First-principles data

4H-SiC, Zn on the C site, 4H structure, defects on C(h) at 1 × 10²⁰ cm⁻³, charge +1, 3 unpaired spins, phonon scattering by carriers excluded, 300 K, BTE-RTA by HSE06 (partly with r2SCAN force constants) + T-matrix and Boltzmann transport (remark: the same calculation in r2SCAN missed its lab check on dopants that give free carriers; the defect's scattering is probably a little low; leaves out scattering by the defect's spin or reorientation; from a small supercell, whose images affect the defect strongly) => phonon frequency at 50% cumulative lattice thermal conductivity 2.6 THz, MFP below which phonons contribute 50% of the lattice thermal conductivity 1400 nm